compound  symmetry  case  functional  cleavage energy [J/m2]
1T-SnSe2  P-3m1, #164  2D sheet, 1-layer  MACE-MPA-0+D3(BJ) (machine-learned potential)  0.39